crystal & functional & O 1s BE shift [eV] & Si(2p) core-electron binding energy shift at the right atom [eV] \\
\hline
oxygen-bridged dimer of Si (left) and Si(CH2)(O) (right), each capped with fluorine, subjected to +1% strain & r²SCAN ΔSCF with a full core hole & -0.18 & 2.94 \\